zero-bias junction of w-Al0.67Sc0.33N(0001) with Ti-terminated TiN(111) on both sides, d = 8 cation planes, chain-ordered alloy, rock-salt TiN strained to the film, ideal abrupt interfaces, one domain, W for the metal of the first electrode plane at the top interface, polarized away from the top interface by RPBE on r2SCAN+rVV10 geometries (remark: not checked against measurements; the electrode is strained by up to 5.6%; an electrode reconstructed) => out-of-plane electric field E_film (negative if opposed to the polarization P) 5.3 MV/cm
a shorted capacitor of tetragonal (P4mm) PbTiO3 (001) between Rh(001) electrodes, 16 cation planes thick, ending in TiO2 below and PbO above, fcc Rh strained to fit the film, abrupt single-domain model, polarized away from the top interface by TASK on r2SCAN+rVV10 geometries (remark: not checked against measurements; carriers spilled into the film in r2SCAN+rVV10, so barriers and fields reflect a pinned band edge, not the interface) => out-of-plane electric field E_film (negative if opposed to the polarization P) -5.1 MV/cm